| formula | case | functional | remark | result |
|---|---|---|---|---|
| free-standing (-101) slab of monoclinic (P21/c) Hf0.5Zr0.5O2 with 3 cation layers | alternating Hf/Zr atomic layers, clean surfaces | r2SCAN+rVV10 | not checked against measurements; the film left that phase as it relaxed, and what it became depends on the search | average nearest-neighbour bond length in cation plane 1 counted inwards from the surface (mean of upper and lower faces) 2.070 Å; average nearest-neighbour bond length in cation plane 2 counted inwards from the surface (mean of upper and lower faces) 2.128 Å |
| free-standing (001) slab of monoclinic (P21/c) HfO2 with 6 cation layers | 1 O replaced by 2 F apiece on each surface per 26 Å² cell | r2SCAN+rVV10 | not checked against measurements | average nearest-neighbour bond length in cation plane 1 counted inwards from the surface (mean of upper and lower faces) 2.078 Å; average nearest-neighbour bond length in cation plane 2 counted inwards from the surface (mean of upper and lower faces) 2.126 Å; average nearest-neighbour bond length in cation plane 3 counted inwards from the surface (mean of upper and lower faces) 2.125 Å |
| a free-standing (112) film of 8 cation layers cut from tetragonal (P42/nmc) ZrO2 | indexed on a 3.6 × 3.6 × 5.2 Å cell, in-plane lattice relaxed, with areas as cut, bare | r2SCAN+rVV10 | not checked against measurements; the film left that phase as it relaxed, and what it became depends on the search | average nearest-neighbour bond length in cation plane 1 counted inwards from the surface (mean of upper and lower faces) 2.122 Å; average nearest-neighbour bond length in cation plane 2 counted inwards from the surface (mean of upper and lower faces) 2.137 Å; average nearest-neighbour bond length in cation plane 3 counted inwards from the surface (mean of upper and lower faces) 2.154 Å; average nearest-neighbour bond length in cation plane 4 counted inwards from the surface (mean of upper and lower faces) 2.143 Å |
| a free-standing (100) film of 6 cation layers cut from rutile (P42/mnm) TiO2 | in-plane lattice relaxed, with areas as cut, bare | r2SCAN+rVV10 | not checked against measurements | average nearest-neighbour bond length in cation plane 1 counted inwards from the surface (mean of upper and lower faces) 1.880 Å; average nearest-neighbour bond length in cation plane 2 counted inwards from the surface (mean of upper and lower faces) 1.936 Å; average nearest-neighbour bond length in cation plane 3 counted inwards from the surface (mean of upper and lower faces) 1.947 Å |